(001) Mo2Nb surface [I4/mmm, tetragonal], 9.5 Å thick film; optPBE-vdW; surface energy per unit area: 3.70 J m-2
(001) CoCr surface [Pmma, orthorhombic], 8.6 Å thick film; GGA-PBEsol; surface energy per unit area: 3.40 J m-2
(11-20) CrO6OsTl surface [P312, trigonal], 7.6 Å thick film; HISS (remark: doubtful: it includes the strain energy of another functional's geometry); surface energy per unit area: -0.18 J m-2
(11-20) MgPd4Sn2Y surface [R-3m, rhombohedral], 11.5 Å thick film; PET-OMAD-S (machine-learned potential); surface energy per unit area: 0.96 J m-2
(110) L10 RhV surface, 21.0 Å thick film; r²SCAN; surface energy per unit area: 2.76 J m-2
MgZn2SSe2 [P3m1], (11-20) surface, 6.0 Å film; PET-MAD-S 1.6 (machine-learned potential); surface energy per unit area: 0.50 J m-2
(11-20) AgCo3Cu2 surface [P3m1, trigonal], 3.8 Å thick film; GGA-PBEsol; surface energy per unit area: 1.98 J m-2
(110) CrFeSiV surface [F-43m, cubic], 4.0 Å thick film; r²SCAN (remark: doubtful); surface energy per unit area: 2.07 J m-2
(110) HfMgPt2Sb2 surface [I-42d, tetragonal], 4.5 Å thick film; GGA-PBEsol; surface energy per unit area: 1.29 J m-2
(010) Ta11W surface [Cmmm, orthorhombic], 13.9 Å thick film; r²SCAN+SOC (remark: doubtful: it includes the strain energy of another functional's geometry); surface energy per unit area: 2.62 J m-2
(010) SiV5 surface [Cmmm, orthorhombic], 12.2 Å thick film; r²SCAN+D3(BJ)-ATM; surface energy per unit area: 3.41 J m-2
(100) Mo2Ta3W3 surface [Immm, orthorhombic], 8.0 Å thick film; EAM (force field); surface energy per unit area: 2.63 J m-2
Mg2Cd3S5 [R-3m], (11-20) surface, 7.5 Å film; GGA-PBEsol; surface energy per unit area: 0.76 J m-2
In2AlAs2Sb [I-4m2], (100) surface, 8.6 Å film; r²SCAN+SOC (remark: doubtful: it includes the strain energy of another functional's geometry); surface energy per unit area: 0.55 J m-2
(100) As2KRh2 surface [I4/mmm, tetragonal], 7.9 Å thick film; MS0 (remark: doubtful: it includes the strain energy of another functional's geometry); surface energy per unit area: 1.06 J m-2
Au4Ag5In [C2/m], (100) surface, 7.2 Å film; WC (remark: doubtful: it includes the strain energy of another functional's geometry); surface energy per unit area: 1.36 J m-2
(11-20) AlCTa2 surface [R3m, rhombohedral], 9.2 Å thick film; SevenNet-l3i5 (machine-learned potential); surface energy per unit area: 2.19 J m-2
(010) Cu3F2O2 surface [P2_1/c, monoclinic], 12.0 Å thick film; r²SCAN; surface energy per unit area: 0.81 J m-2
Mg2V3O8 [C2/m], (100) surface, 9.8 Å film; r²SCAN; surface energy per unit area: 1.21 J m-2
(100) Co4CuNi8 surface [C2/m, monoclinic], 3.9 Å thick film; EAM (force field); surface energy per unit area: 2.24 J m-2
(100) EuF7Sn surface [P2_1, monoclinic], 11.8 Å thick film; r²SCAN; surface energy per unit area: 0.79 J m-2
(110) Al2NiRh surface [Fm-3m, cubic], 4.1 Å thick film; GGA-PBEsol; surface energy per unit area: 1.90 J m-2
Ni2Cu7 [P-31m], (10-10) surface, 15.0 Å film; HSE (remark: doubtful: it includes the strain energy of another functional's geometry); surface energy per unit area: 1.76 J m-2
(001) BaS3Te surface [Pnma, orthorhombic], 5.5 Å thick film; GGA-PBEsol; surface energy per unit area: 0.29 J m-2